Computed values

- Ni4Cu3Sn (Pmma): DFT (r2SCAN) Ni 3d PDOS at E_F (states/eV/Ni atom) 0.62, Cu 3d PDOS at E_F (states/eV/Cu atom) 0.16, Sn 5s PDOS at E_F (states/eV/Sn atom) 0.072, Sn 5p PDOS at E_F (states/eV/Sn atom) 0.29
- La2CoAgIn (P4/mmm): DFT (r2SCAN) La 5d PDOS at E_F (states/eV/La atom) 0.94, La 4f PDOS at E_F (states/eV/La atom) 0.084, Co 3d PDOS at E_F (states/eV/Co atom) 0.64, Ag 4d PDOS at E_F (states/eV/Ag atom) 0.034, In 5s PDOS at E_F (states/eV/In atom) 0.009, In 5p PDOS at E_F (states/eV/In atom) 0.91
- Pr3Tl5 (Cmcm): DFT (r2SCAN) Pr 5d PDOS at E_F (states/eV/Pr atom) 0.82, Tl 6s PDOS at E_F (states/eV/Tl atom) 0.028, Tl 6p PDOS at E_F (states/eV/Tl atom) 0.31
- CaLaNi4Ge4 (P4/mmm): DFT (r2SCAN) Ca 3d PDOS at E_F (states/eV/Ca atom) 0.40, La 5d PDOS at E_F (states/eV/La atom) 1.19, La 4f PDOS at E_F (states/eV/La atom) 0.070, Ni 3d PDOS at E_F (states/eV/Ni atom) 0.85, Ge 4s PDOS at E_F (states/eV/Ge atom) 0.040, Ge 4p PDOS at E_F (states/eV/Ge atom) 0.42
- PbFe2PaO8 (I-4m2): r2SCAN+U Pb 6s PDOS at E_F (states/eV/Pb atom) 0.008, Pb 6p PDOS at E_F (states/eV/Pb atom) 0.022, Fe 3d PDOS at E_F (states/eV/Fe atom) 0.37, Pa 6d PDOS at E_F (states/eV/Pa atom) 0.027, Pa 5f PDOS at E_F (states/eV/Pa atom) 0.21, O 2p PDOS at E_F (states/eV/O atom) 0.40
- SrRhGa11 (C2/m): DFT (r2SCAN) Sr 4d PDOS at E_F (states/eV/Sr atom) 0.26, Rh 4d PDOS at E_F (states/eV/Rh atom) 0.43, Ga 4s PDOS at E_F (states/eV/Ga atom) 0.086, Ga 4p PDOS at E_F (states/eV/Ga atom) 0.23
- PdTe2Se (P-1): r2SCAN+rVV10 Pd 4d PDOS at E_F (states/eV/Pd atom) 0.11, Te 5s PDOS at E_F (states/eV/Te atom) 0.018, Te 5p PDOS at E_F (states/eV/Te atom) 0.34, Se 4p PDOS at E_F (states/eV/Se atom) 0.35
- NpGa4 (Imma): DFT (r2SCAN) Np 6d PDOS at E_F (states/eV/Np atom) 0.26, Np 5f PDOS at E_F (states/eV/Np atom) 0.39, Ga 4s PDOS at E_F (states/eV/Ga atom) 0.040, Ga 4p PDOS at E_F (states/eV/Ga atom) 0.14